Relaxed structures from a DFT study of Pb on N's site in free-standing monolayer h-BN

They can include metastable forms and reference structures, such as a clean host or a free molecule. Learned potentials proposed many of the starting structures, and made any amorphous part.

A slab (B81N80Pb, charge +1), relaxed in HSE06:
162
Lattice="22.4557 0 0 -11.2278 19.4472 0 0 0 16" pbc="T T F"
Pb 0.068 1.392 6.638
B 20.982 2.288 8.179
N 19.889 1.489 8.629
N -1.326 3.637 8.619
B -0.055 4.292 8.744
B 19.957 0.062 8.759
N 1.19 3.484 8.776
N 10.052 18.836 8.783
B 0.121 0.018 8.907
B 1.293 2.046 8.904
B 18.66 2.193 8.933
B 2.47 4.265 8.909
B 19.906 4.351 8.92
N -0.017 5.72 8.894
N 2.47 5.706 8.905
B 1.232 6.451 8.923
N 8.768 16.616 8.917
B 7.504 17.315 8.947
B 10.016 17.336 8.913
N 7.513 18.763 8.921
B 17.468 0.019 9.037
N 3.724 3.573 9.047
N 18.673 3.625 9
N 4.977 5.742 9.024
B -1.263 6.471 9.002
B 3.727 6.452 8.964
N 1.24 7.891 8.975
N 3.732 7.894 8.969
N 6.23 7.913 9.03
B -0.003 8.627 9.037
B 2.489 8.623 8.981
B 4.982 8.63 8.996
N 2.495 10.066 9.011
N 4.989 10.074 8.995
N 7.483 10.085 9.032
B 3.743 10.796 9.009
B 6.237 10.804 9.007
N 3.751 12.24 9.03
N 6.246 12.251 9
N 8.737 12.256 9.026
B 4.998 12.968 9.018
B 7.493 12.978 9
N 5.006 14.414 9.031
N 7.504 14.429 8.98
N 9.991 14.427 9.018
B 6.252 15.141 9.002
B 8.751 15.155 8.97
N 6.262 16.589 9.005
N 11.243 16.596 9.041
N 17.448 1.455 9.09
B 4.984 4.309 9.086
N -2.517 5.771 9.061
N 7.475 5.757 9.136
B 6.23 6.474 9.063
N -1.251 7.906 9.064
N 8.725 7.924 9.116
B -2.498 8.637 9.149
B 7.479 8.642 9.059
B 9.973 8.648 9.143
N 0.003 10.067 9.08
N 9.976 10.09 9.108
B -1.242 10.794 9.147
B 1.251 10.792 9.061
B 8.731 10.81 9.055
B 11.223 10.81 9.14
N 1.256 12.234 9.099
N 11.227 12.256 9.114
B 2.503 12.96 9.08
B 9.983 12.976 9.052
N 2.509 14.403 9.115
B 3.755 15.129 9.087
B 11.236 15.137 9.074
N 3.759 16.572 9.119
B 5.003 17.297 9.076
N 5.004 18.738 9.109
B 14.975 0.006 9.199
N 2.515 1.407 9.164
N 14.965 1.446 9.245
B 3.767 2.148 9.178
B 16.199 2.173 9.2
N 6.228 3.594 9.184
N 16.199 3.611 9.232
B 7.481 4.32 9.193
B 17.433 4.341 9.16
N 9.97 5.764 9.222
N 17.448 5.775 9.213
B 8.725 6.483 9.159
B 11.217 6.488 9.237
B 18.692 6.494 9.167
N -3.75 7.927 9.198
N 11.218 7.929 9.202
B 12.465 8.65 9.222
B 17.457 8.648 9.242
N -4.992 10.085 9.249
N -2.492 10.075 9.178
N 12.468 10.092 9.196
B -3.74 10.799 9.228
B 13.717 10.809 9.224
N -1.239 12.234 9.184
N 13.72 12.251 9.217
B -2.485 12.956 9.239
B 0.01 12.957 9.162
B 12.475 12.97 9.165
N 0.013 14.398 9.202
N 12.478 14.417 9.16
B -8.723 15.117 9.237
B 1.26 15.122 9.179
N 1.262 16.564 9.218
B -9.957 17.271 9.171
B 2.507 17.287 9.191
N -9.942 18.725 9.163
N 2.505 18.729 9.231
B -8.678 19.415 9.237
B 12.482 0 9.282
N 4.999 1.431 9.28
N 7.49 1.437 9.311
N 9.982 1.439 9.319
N 12.474 1.442 9.304
B 6.249 2.157 9.262
B 8.738 2.161 9.298
B 11.227 2.163 9.311
B 13.715 2.166 9.29
N 8.726 3.601 9.256
N 11.22 3.604 9.298
N 13.711 3.607 9.304
B 9.974 4.325 9.261
B 12.464 4.328 9.299
B 14.952 4.332 9.283
N 12.463 5.768 9.28
N 14.956 5.771 9.288
B 13.709 6.491 9.281
B 16.2 6.494 9.264
N 13.712 7.931 9.263
N 16.208 7.931 9.268
B 14.96 8.651 9.265
N 14.964 10.09 9.254
B -6.24 10.804 9.259
N -6.236 12.244 9.269
N -3.736 12.238 9.252
B -7.482 12.961 9.256
B -4.983 12.957 9.279
N -7.479 14.403 9.277
N -4.98 14.398 9.309
N -2.483 14.397 9.275
B -6.225 15.113 9.316
B -3.729 15.116 9.313
B -1.234 15.118 9.259
N -8.72 16.562 9.265
N -6.223 16.555 9.348
N -3.729 16.558 9.343
N -1.234 16.56 9.293
B -7.463 17.266 9.325
B -2.48 17.28 9.331
B 0.013 17.283 9.274
N -7.458 18.711 9.33
N -2.483 18.722 9.342
N 0.01 18.724 9.301
B -6.209 19.438 9.335
B -3.725 19.443 9.344
B -1.237 19.445 9.324
B -4.972 17.276 9.358
N -4.974 18.72 9.362

A slab (B81N80Pb, net moment 1 μB), relaxed in HSE06:
162
Lattice="22.4557 0 0 -11.2278 19.4472 0 0 0 16" pbc="T T F"
Pb -0.013 1.434 6.572
B 1.437 2.271 8.22
B 21.094 2.153 8.513
B 11.164 19.353 8.514
N 2.546 1.469 8.697
N 1.298 3.631 8.7
B 2.497 0.029 8.79
N -1.239 3.573 8.763
B 0.026 4.309 8.793
N -10.001 18.748 8.762
N 19.928 1.425 8.894
N 9.951 18.706 8.894
B 3.768 2.174 8.986
B -2.485 4.304 8.983
B 2.519 4.337 8.989
N 0.009 5.741 9.006
B -9.99 17.304 8.981
N -7.499 18.745 9
B 8.704 19.431 8.969
B 4.986 0.009 9.115
N 5 1.447 9.142
B 18.696 2.155 9.082
N 3.765 3.614 9.054
N 18.717 3.593 9.077
N -2.486 5.744 9.078
N 2.506 5.767 9.149
B -1.238 6.466 9.085
B 1.253 6.473 9.122
N -8.744 16.583 9.074
N 11.223 16.573 9.077
B -7.494 17.303 9.08
B 9.966 17.275 9.082
N 17.458 1.436 9.227
B 6.244 2.165 9.25
B 5.002 4.328 9.211
B 17.471 4.316 9.194
N 17.472 5.756 9.214
B -3.733 6.47 9.172
N -3.737 7.912 9.22
N -1.242 7.908 9.181
N 1.249 7.913 9.224
B -2.49 8.633 9.223
B 0.002 8.634 9.232
N -7.491 14.416 9.216
N 12.473 14.414 9.213
B -8.739 15.14 9.169
B -6.244 15.135 9.218
B 11.226 15.133 9.194
N -6.248 16.578 9.174
N 8.725 16.562 9.229
B -4.997 17.293 9.222
N -4.997 18.733 9.213
N 7.474 18.721 9.173
B 6.228 19.443 9.25
B 7.48 0.003 9.291
N 7.488 1.443 9.311
B 16.214 2.159 9.295
N 6.246 3.606 9.279
N 16.223 3.599 9.279
B 7.491 4.325 9.35
B 14.975 4.32 9.334
N 4.998 5.767 9.282
N 14.976 5.761 9.331
B 3.75 6.485 9.257
B 16.224 6.479 9.282
N 3.746 7.923 9.321
N 16.223 7.92 9.294
B -4.984 8.638 9.266
B 2.495 8.637 9.302
B 14.975 8.643 9.329
N -4.988 10.08 9.283
N -2.494 10.076 9.271
N -0.001 10.075 9.297
N 14.973 10.085 9.321
B -6.236 10.805 9.296
B -3.741 10.8 9.284
B -1.248 10.798 9.301
B 1.246 10.798 9.347
B 13.726 10.808 9.329
N -6.24 12.248 9.282
N -3.745 12.243 9.298
N -1.25 12.24 9.337
N 11.23 12.25 9.333
N 13.723 12.25 9.294
B -7.487 12.973 9.265
B -4.992 12.968 9.282
B -2.498 12.963 9.323
B 9.982 12.97 9.337
B 12.476 12.972 9.283
N -4.996 14.41 9.266
N -2.5 14.405 9.333
N 9.981 14.411 9.282
B -3.748 15.128 9.295
B 8.729 15.124 9.298
N -3.75 16.57 9.287
N 6.233 16.564 9.347
B -2.501 17.288 9.337
B 7.477 17.28 9.251
N -2.5 18.728 9.344
N 4.986 18.724 9.345
B 9.976 0 9.385
B 12.472 -0.001 9.415
B 14.966 -0.002 9.378
N 9.981 1.441 9.394
N 12.475 1.44 9.412
N 14.969 1.439 9.363
B 8.734 2.162 9.365
B 11.228 2.161 9.409
B 13.723 2.16 9.389
N 8.737 3.603 9.382
N 11.232 3.602 9.413
N 13.727 3.601 9.381
B 9.984 4.323 9.406
B 12.479 4.322 9.401
N 7.491 5.765 9.376
N 9.986 5.764 9.414
N 12.481 5.763 9.4
B 6.243 6.486 9.353
B 8.738 6.485 9.406
B 11.233 6.485 9.411
B 13.729 6.483 9.368
N 6.242 7.926 9.389
N 8.737 7.926 9.417
N 11.233 7.926 9.409
N 13.728 7.924 9.365
B 4.992 8.643 9.375
B 7.489 8.646 9.412
B 9.985 8.647 9.413
B 12.48 8.646 9.383
N 2.494 10.078 9.356
N 4.991 10.084 9.405
N 7.488 10.086 9.42
N 9.984 10.088 9.403
N 12.479 10.088 9.366
B 3.741 10.8 9.397
B 6.238 10.804 9.418
B 8.736 10.807 9.407
B 11.231 10.809 9.37
N 1.244 12.239 9.386
N 3.74 12.241 9.42
N 6.237 12.245 9.421
N 8.735 12.248 9.387
B -0.003 12.961 9.374
B 2.492 12.961 9.414
B 4.988 12.962 9.424
B 7.485 12.965 9.395
N -0.005 14.402 9.395
N 2.491 14.402 9.428
N 4.987 14.403 9.42
N 7.483 14.405 9.368
B -1.252 15.124 9.369
B 1.243 15.123 9.418
B 3.739 15.123 9.424
B 6.234 15.123 9.382
N -1.253 16.566 9.377
N 1.243 16.564 9.424
N 3.739 16.564 9.416
B -0.005 17.285 9.406
B 2.49 17.284 9.421
B 4.985 17.283 9.371
N -0.004 18.726 9.41
N 2.492 18.725 9.414

A slab (B81N80Pb, charge -1), relaxed in r2SCAN+rVV10:
162
Lattice="22.4948 0 0 -11.2474 19.4811 0 0 0 16" pbc="T T F"
Pb -0.005 1.44 6.567
B 1.391 2.246 8.257
B 21.102 2.248 8.264
B 11.247 19.314 8.266
B 2.49 0.005 8.835
B 20.005 0.006 8.842
N 2.527 1.453 8.755
N 19.967 1.453 8.766
N -1.273 3.627 8.766
N 1.272 3.627 8.758
B 0 4.318 8.84
N -9.993 18.729 8.765
N 9.993 18.73 8.769
B 3.746 2.16 9.019
B 18.75 2.16 9.036
B -2.493 4.327 9.042
B 2.494 4.328 9.023
B -9.996 17.322 9.042
B 9.997 17.323 9.045
N 3.755 3.611 9.072
N 18.741 3.611 9.095
N 0 5.759 9.1
N 11.248 16.589 9.102
N -7.508 18.765 9.089
N 7.509 18.766 9.093
B 4.986 0.002 9.181
B 17.509 0.002 9.187
N 4.999 1.443 9.178
N 17.496 1.443 9.192
B 4.991 4.324 9.208
B 17.505 4.324 9.236
N -2.498 5.771 9.211
N 2.5 5.772 9.186
B -1.244 6.48 9.208
B 1.246 6.481 9.194
B 11.248 15.163 9.245
N -8.748 16.596 9.204
N 8.749 16.596 9.206
B -7.506 17.327 9.195
B 7.507 17.327 9.195
B 7.491 0 9.327
B 15.005 0 9.329
N 7.496 1.442 9.324
N 14.999 1.442 9.333
B 6.241 2.162 9.261
B 16.255 2.162 9.276
N 6.248 3.607 9.272
N 16.248 3.606 9.295
B 7.493 4.326 9.331
N 4.998 5.771 9.274
N 7.497 5.771 9.349
N 17.498 5.771 9.31
B -3.742 6.487 9.302
B 3.744 6.488 9.267
B 6.244 6.49 9.331
N -1.247 7.929 9.318
N 1.248 7.93 9.301
N 3.748 7.935 9.332
B 0.001 8.65 9.335
B 2.496 8.651 9.339
N 7.499 14.434 9.35
N 9.998 14.433 9.313
N 12.498 14.433 9.31
B -8.749 15.161 9.295
B 6.253 15.159 9.34
B 8.751 15.161 9.294
N -6.253 16.6 9.3
N 6.253 16.6 9.292
B -5.005 17.32 9.317
B 5.005 17.32 9.308
N -5.005 18.761 9.285
N 5.005 18.761 9.285
B 9.995 -0.001 9.383
B 12.5 -0.001 9.383
N 9.997 1.442 9.385
N 12.498 1.442 9.387
B 8.744 2.162 9.36
B 11.248 2.163 9.391
B 13.751 2.162 9.366
N 8.747 3.606 9.365
N 11.248 3.606 9.395
N 13.749 3.606 9.375
B 9.996 4.327 9.386
B 12.5 4.327 9.392
B 15.003 4.326 9.35
N 9.998 5.771 9.392
N 12.498 5.771 9.4
N 14.999 5.771 9.375
B 8.746 6.492 9.379
B 11.248 6.493 9.402
B 13.751 6.492 9.398
B 16.253 6.49 9.366
N -3.746 7.934 9.372
N 6.248 7.936 9.364
N 8.748 7.937 9.393
N 11.248 7.937 9.41
N 13.748 7.937 9.415
N 16.249 7.936 9.405
B -4.994 8.655 9.405
B -2.494 8.65 9.371
B 4.995 8.655 9.362
B 7.496 8.658 9.387
B 9.997 8.659 9.405
B 12.499 8.659 9.417
B 15 8.657 9.419
N -4.997 10.1 9.429
N -2.497 10.098 9.414
N 0.001 10.098 9.387
N 2.499 10.098 9.38
N 4.998 10.101 9.387
N 7.498 10.102 9.399
N 9.998 10.103 9.41
N 12.498 10.103 9.42
N 14.998 10.102 9.43
B -6.246 10.824 9.43
B -3.746 10.82 9.428
B -1.248 10.819 9.409
B 1.249 10.819 9.392
B 3.748 10.821 9.389
B 6.247 10.824 9.395
B 8.748 10.826 9.402
B 11.248 10.827 9.408
B 13.748 10.826 9.42
N -6.248 12.267 9.422
N -3.748 12.266 9.433
N -1.249 12.264 9.423
N 1.25 12.265 9.405
N 3.749 12.266 9.396
N 6.249 12.267 9.394
N 8.748 12.268 9.392
N 11.248 12.268 9.388
N 13.748 12.268 9.403
B -7.498 12.993 9.396
B -4.999 12.99 9.42
B -2.499 12.987 9.425
B 0 12.986 9.412
B 2.5 12.987 9.398
B 5 12.99 9.389
B 7.499 12.993 9.381
B 9.998 12.995 9.368
B 12.498 12.995 9.371
N -7.498 14.434 9.358
N -5 14.433 9.399
N -2.5 14.431 9.415
N 0 14.43 9.409
N 2.5 14.431 9.392
N 5.001 14.433 9.373
B -6.252 15.159 9.355
B -3.751 15.154 9.395
B -1.25 15.152 9.407
B 1.251 15.152 9.396
B 3.752 15.154 9.373
N -3.751 16.596 9.37
N -1.25 16.595 9.397
N 1.251 16.595 9.39
N 3.752 16.596 9.355
B -2.502 17.317 9.379
B 0 17.316 9.393
B 2.503 17.317 9.37
N -2.502 18.759 9.369
N 0 18.759 9.392
N 2.502 18.759 9.366

A slab (B81N80Pb, charge -1), relaxed in HSE06:
162
Lattice="22.4557 0 0 -11.2278 19.4472 0 0 0 16" pbc="T T F"
Pb 0.001 1.441 6.528
B 1.395 2.246 8.216
B 21.062 2.246 8.214
B 11.228 19.278 8.214
N 2.528 1.452 8.715
N 19.928 1.452 8.712
N -1.273 3.623 8.715
N 1.274 3.624 8.716
N -9.974 18.693 8.713
N 9.974 18.693 8.711
B 2.487 0.005 8.792
B 19.969 0.005 8.789
B 0 4.312 8.793
B 3.74 2.157 9
B 18.715 2.157 8.996
B -2.49 4.321 8.997
B 2.49 4.321 9
B -9.978 17.29 8.995
B 9.978 17.29 8.993
N 3.749 3.605 9.063
N 18.707 3.605 9.059
N 0 5.751 9.055
N 11.228 16.558 9.056
N -7.495 18.733 9.055
N 7.495 18.733 9.052
B 4.977 0.002 9.168
B 17.478 0.002 9.165
N 4.99 1.44 9.172
N 17.465 1.44 9.167
B 4.981 4.316 9.223
B 17.474 4.317 9.218
N -2.495 5.762 9.167
N 2.495 5.762 9.171
B -1.243 6.47 9.164
B 1.243 6.47 9.167
B 11.228 15.135 9.215
N -8.733 16.566 9.166
N 8.732 16.566 9.164
B -7.493 17.297 9.165
B 7.493 17.297 9.163
B 14.979 0 9.35
B 6.229 2.158 9.278
B 16.227 2.158 9.274
N 6.236 3.6 9.299
N 16.22 3.6 9.295
N 4.988 5.761 9.299
N 17.467 5.761 9.293
B -3.736 6.476 9.271
B 3.736 6.476 9.278
N -3.74 7.921 9.344
N -1.245 7.916 9.282
N 1.245 7.916 9.286
B -2.49 8.636 9.342
B 0 8.636 9.315
B 2.49 8.636 9.349
N -7.486 14.408 9.347
N 7.486 14.408 9.348
N 9.98 14.407 9.291
N 12.475 14.407 9.291
B -8.735 15.134 9.271
B -6.242 15.133 9.345
B 6.242 15.133 9.347
B 8.735 15.134 9.271
N -6.242 16.571 9.285
N 6.242 16.571 9.285
B -4.997 17.29 9.319
B 4.997 17.29 9.319
N -4.997 18.728 9.288
N 4.997 18.728 9.287
B 7.476 0 9.351
B 9.977 -0.001 9.429
B 12.478 -0.001 9.429
N 7.482 1.44 9.354
N 9.979 1.439 9.432
N 12.477 1.44 9.432
N 14.974 1.44 9.351
B 8.728 2.158 9.403
B 11.228 2.159 9.441
B 13.728 2.158 9.401
N 8.73 3.6 9.416
N 13.725 3.6 9.414
B 7.478 4.318 9.376
B 9.978 4.319 9.444
B 12.478 4.319 9.443
B 14.977 4.318 9.373
N 7.483 5.761 9.404
N 14.973 5.761 9.4
B 6.231 6.478 9.376
B 8.729 6.48 9.443
B 13.727 6.48 9.44
B 16.225 6.478 9.37
N 3.74 7.92 9.353
N 6.235 7.922 9.416
N 16.22 7.922 9.409
B -4.986 8.64 9.394
B 4.985 8.64 9.403
B 7.482 8.642 9.445
B 14.974 8.642 9.439
N -4.989 10.083 9.422
N -2.493 10.081 9.396
N 0 10.08 9.384
N 2.493 10.08 9.404
N 4.988 10.083 9.432
N 14.972 10.084 9.444
B -6.236 10.805 9.432
B -3.74 10.802 9.418
B -1.246 10.8 9.406
B 1.246 10.8 9.411
B 3.74 10.802 9.428
B 6.236 10.805 9.44
B 8.732 10.807 9.442
B 11.228 10.808 9.439
B 13.724 10.807 9.439
N -6.237 12.246 9.424
N -3.742 12.245 9.433
N -1.247 12.243 9.438
N 1.247 12.243 9.442
N 3.742 12.245 9.442
N 6.237 12.246 9.43
N 8.733 12.247 9.411
N 11.228 12.247 9.398
N 13.723 12.247 9.409
B -7.486 12.97 9.395
B -4.991 12.968 9.42
B -2.495 12.965 9.438
B 0 12.964 9.446
B 2.495 12.965 9.444
B 4.991 12.968 9.428
B 7.486 12.97 9.399
B 9.981 12.972 9.369
B 12.475 12.972 9.369
N -4.992 14.408 9.4
N -2.496 14.406 9.44
N 2.496 14.406 9.445
N 4.992 14.408 9.405
B -3.745 15.128 9.41
B -1.248 15.126 9.448
B 3.745 15.128 9.414
N -3.746 16.568 9.388
N -1.249 16.567 9.445
N 1.249 16.567 9.446
N 3.746 16.568 9.391
B -2.499 17.287 9.414
B 0 17.287 9.446
B 2.499 17.287 9.415
N -2.499 18.727 9.407
N 0 18.727 9.443
N 2.499 18.727 9.407
N 11.228 3.6 9.451
N 9.979 5.761 9.458
N 12.476 5.761 9.457
B 11.228 6.481 9.466
N 8.731 7.923 9.459
N 11.228 7.923 9.472
N 13.724 7.923 9.455
B 9.979 8.644 9.465
B 12.477 8.644 9.464
N 7.484 10.084 9.45
N 9.98 10.085 9.456
N 12.476 10.085 9.454
N 0 14.405 9.457
B 1.249 15.126 9.45

A slab (B81N80Pb, charge -2, net moment 1 μB), relaxed in r2SCAN+rVV10:
162
Lattice="22.4948 0 0 -11.2474 19.4811 0 0 0 16" pbc="T T F"
N 2.633 1.47 6.709
B 3.837 2.189 6.73
N 5.072 1.455 6.78
B 6.299 2.178 6.85
N 3.801 3.631 6.765
B 5.034 4.347 6.84
B 5.02 0.015 6.864
B 2.522 0.056 6.903
N 7.537 1.449 6.931
B 1.362 2.123 6.856
N 1.294 3.58 6.895
N 6.289 3.625 6.861
B 2.522 4.317 6.851
N 2.515 5.763 6.929
N 5.024 5.789 6.916
N -7.484 18.785 6.918
N -4.983 18.765 6.933
B 7.512 0.004 6.961
B 8.774 2.173 7.016
N 8.774 3.62 7.028
B 7.526 4.345 6.964
N 7.521 5.79 7.014
B 1.246 6.447 7.024
B 3.758 6.489 6.95
B 6.266 6.508 6.995
N 3.753 7.933 7.022
B -5.01 17.326 7.014
N -2.493 18.757 7.037
B 10.001 -0.001 7.099
B 0.154 1.108 7.09
N 10.014 1.445 7.097
B 0.011 4.224 7.074
B 10.016 4.342 7.127
N 0.004 5.703 7.088
B 8.764 6.511 7.108
N 1.245 7.903 7.064
N 6.26 7.95 7.063
B -0.005 8.621 7.118
B 2.491 8.635 7.061
B 5 8.658 7.068
B 7.506 8.674 7.135
N -0.01 10.073 7.127
N 2.489 10.082 7.103
N 4.995 10.1 7.127
B -1.259 10.799 7.15
B 1.237 10.799 7.123
B 3.737 10.809 7.134
N -1.265 12.248 7.141
N 1.233 12.246 7.144
B -2.513 12.977 7.144
B -0.016 12.97 7.143
N -5.018 14.441 7.137
N -2.516 14.422 7.12
N -0.018 14.415 7.149
B -1.265 15.142 7.126
B -6.27 15.179 7.138
B -3.765 15.153 7.103
N -6.269 16.618 7.062
N -3.76 16.596 7.056
N -1.262 16.586 7.114
B -2.508 17.314 7.066
B -7.526 17.358 7.053
N -10.049 18.965 7.138
B 11.256 2.168 7.187
N 11.26 3.615 7.199
N 10.014 5.787 7.155
B -1.238 6.431 7.18
B 11.26 6.509 7.232
N -1.249 7.892 7.165
N 8.76 7.956 7.156
B -2.495 8.624 7.206
B 10.006 8.681 7.226
N -5.004 10.096 7.247
N -2.506 10.077 7.183
N 7.501 10.116 7.191
B -3.754 10.811 7.202
B 6.244 10.827 7.184
N -6.265 12.286 7.229
N -3.763 12.26 7.172
N 3.733 12.252 7.178
N 6.237 12.266 7.24
B -7.517 13.031 7.247
B -5.013 12.996 7.18
B 2.481 12.97 7.176
B 4.981 12.978 7.235
N 2.476 14.413 7.21
N -7.53 14.481 7.211
B 1.23 15.137 7.188
N 1.229 16.581 7.209
N -8.806 16.694 7.185
B -0.014 17.308 7.163
N -0.007 18.753 7.169
N 12.495 1.44 7.265
N -1.224 3.47 7.258
B 12.507 4.335 7.28
N -2.481 5.705 7.282
N 12.506 5.782 7.284
B 18.768 6.447 7.311
B 13.758 6.501 7.325
N -3.743 7.904 7.266
N 13.752 7.949 7.316
N 16.251 7.932 7.321
N 11.256 7.955 7.254
B -4.99 8.643 7.281
B 12.504 8.68 7.294
B 15.003 8.667 7.314
N 10.002 10.126 7.266
N 12.498 10.127 7.304
N 14.993 10.117 7.295
B -6.253 10.836 7.259
B 8.749 10.847 7.256
B 11.248 10.857 7.305
B 13.744 10.855 7.3
N 8.745 12.288 7.312
N 11.243 12.303 7.34
N 13.734 12.305 7.293
B 7.486 12.997 7.308
B 12.484 13.045 7.326
N 4.972 14.416 7.293
N 12.473 14.496 7.339
B 3.724 15.137 7.278
B -8.786 15.239 7.252
N 3.717 16.577 7.33
B 2.476 17.304 7.286
B -10.078 17.487 7.305
N 2.477 18.748 7.318
B 1.24 19.476 7.25
N 14.977 1.433 7.439
B 21.224 1.937 7.352
B 13.743 2.161 7.353
N 13.749 3.608 7.353
B 20.037 4.233 7.351
B 15.005 4.324 7.4
B 17.514 4.297 7.445
N 17.506 5.747 7.374
N 15.003 5.771 7.368
B 16.261 6.482 7.358
B 9.992 13.03 7.367
N 7.474 14.431 7.378
N 9.987 14.47 7.45
B 6.22 15.141 7.383
B 4.963 17.3 7.437
B 3.725 19.469 7.418
B 16.233 2.149 7.521
N 16.245 3.595 7.472
N 18.753 3.562 7.48
B 8.721 15.17 7.473
B 11.226 15.24 7.454
N 6.202 16.573 7.482
N 4.957 18.74 7.491
N 17.459 1.421 7.642
B 18.733 2.118 7.646
N 8.698 16.588 7.619
N 11.213 16.689 7.57
B 7.447 17.295 7.63
B 6.207 19.458 7.623
N 7.424 18.723 7.738
N 19.944 1.379 7.775
B 9.928 17.348 7.872
B 8.683 19.415 7.984
N 9.824 18.663 8.37
Pb 0.329 0.268 9.291

A slab (B81N80Pb, charge +2, net moment 1 μB), relaxed in HSE06:
162
Lattice="22.4557 0 0 -11.2278 19.4472 0 0 0 16" pbc="T T F"
Pb 0.046 1.455 6.674
B 1.389 2.244 8.774
N -1.223 3.564 8.892
N -10.001 18.767 8.883
B 2.521 0.002 8.951
N 2.514 1.446 8.95
B 21.112 2.171 8.957
N 1.262 3.615 8.95
B 0.015 4.344 8.953
B 19.942 4.324 8.998
N -2.489 5.746 9.017
N 0.004 5.752 9.023
B -1.251 6.488 9.035
N -8.744 16.58 9.01
B -7.482 17.281 9.032
B 12.468 17.269 8.989
N -7.493 18.736 9.023
B 11.187 19.36 8.952
B 5.005 0.005 9.106
N 4.999 1.446 9.147
N 19.958 1.423 9.114
B 3.788 2.181 9.094
N 3.755 3.609 9.136
N 18.718 3.594 9.089
B 2.536 4.352 9.092
N 2.504 5.768 9.142
N 17.468 5.758 9.129
B 1.259 6.494 9.102
B 18.706 6.483 9.082
N -3.741 7.915 9.097
N -1.246 7.913 9.077
N 1.25 7.918 9.137
B -2.498 8.644 9.096
B 0.001 8.646 9.121
B 17.463 8.643 9.133
N -4.99 10.081 9.134
N -2.496 10.078 9.12
B -6.239 10.803 9.149
B -3.745 10.803 9.13
B -1.249 10.804 9.148
N -6.241 12.246 9.133
N -3.745 12.243 9.138
B -4.992 12.963 9.13
B 14.969 12.963 9.13
N -7.492 14.411 9.093
N -4.996 14.408 9.121
N 12.473 14.41 9.12
B -6.239 15.123 9.094
B 11.226 15.111 9.141
B 13.72 15.12 9.075
N -6.246 16.572 9.077
N 11.223 16.574 9.08
B -4.988 17.287 9.125
N -4.994 18.732 9.144
N 9.964 18.732 9.112
B 7.492 0.004 9.205
N 7.489 1.444 9.235
N 17.463 1.439 9.242
B 6.259 2.17 9.215
B 18.678 2.167 9.159
N 6.246 3.606 9.244
N 16.22 3.601 9.224
B 5.016 4.337 9.215
B 17.452 4.327 9.151
N 4.998 5.767 9.24
N 14.973 5.763 9.228
B 3.761 6.497 9.209
B 16.213 6.486 9.177
N 3.748 7.925 9.227
N 13.726 7.924 9.236
N 16.219 7.921 9.166
B 2.502 8.648 9.197
B 14.969 8.644 9.196
N 0 10.078 9.155
N 2.496 10.081 9.221
N 12.478 10.086 9.233
N 14.971 10.084 9.179
B 1.248 10.804 9.203
B 11.231 10.802 9.247
B 13.723 10.802 9.193
N -1.25 12.241 9.174
N 1.246 12.241 9.231
N 11.229 12.247 9.22
N 13.722 12.247 9.161
B -2.497 12.964 9.161
B -0.002 12.963 9.215
B 9.981 12.957 9.241
B 12.475 12.958 9.169
N -2.499 14.405 9.175
N -0.003 14.404 9.239
N 9.981 14.407 9.214
B -3.744 15.125 9.15
B -1.25 15.125 9.217
N -3.748 16.569 9.159
N -1.251 16.567 9.236
N 8.73 16.564 9.234
B -2.495 17.287 9.209
B 9.968 17.253 9.153
N -2.497 18.729 9.23
B 8.692 19.423 9.173
B 9.981 0.002 9.272
B 12.471 0.002 9.313
B 14.959 0.001 9.317
N 9.982 1.443 9.288
N 12.476 1.442 9.314
N 14.97 1.442 9.301
B 8.742 2.166 9.274
B 11.229 2.165 9.306
B 13.717 2.165 9.305
B 16.203 2.165 9.26
N 8.738 3.605 9.29
N 11.231 3.604 9.307
N 13.725 3.603 9.29
B 7.5 4.33 9.279
B 9.988 4.327 9.303
B 12.476 4.326 9.297
B 14.965 4.327 9.251
N 7.492 5.766 9.29
N 9.986 5.765 9.304
N 12.479 5.764 9.286
B 6.252 6.492 9.275
B 8.742 6.488 9.301
B 11.232 6.486 9.294
B 13.722 6.486 9.253
N 6.243 7.926 9.284
N 8.738 7.926 9.301
N 11.232 7.925 9.283
B 5 8.649 9.266
B 7.493 8.647 9.297
B 9.986 8.645 9.291
B 12.478 8.644 9.254
N 4.993 10.085 9.278
N 7.489 10.086 9.299
N 9.984 10.086 9.28
B 3.745 10.804 9.263
B 6.242 10.804 9.297
B 8.737 10.802 9.289
N 3.742 12.243 9.284
N 6.239 12.244 9.304
N 8.736 12.246 9.28
B 2.493 12.963 9.272
B 4.989 12.96 9.305
B 7.486 12.958 9.295
N 2.493 14.404 9.294
N 4.989 14.403 9.317
N 7.486 14.404 9.291
B 1.244 15.124 9.279
B 3.738 15.121 9.316
B 6.233 15.116 9.31
B 8.729 15.11 9.25
N 1.245 16.566 9.297
N 3.741 16.565 9.326
N 6.236 16.563 9.308
B -0.003 17.286 9.277
B 2.489 17.285 9.319
B 4.981 17.281 9.321
B 7.472 17.269 9.273
N -0.002 18.728 9.292
N 2.493 18.727 9.324
N 4.987 18.727 9.313
N 7.478 18.722 9.253
B 6.216 19.444 9.277
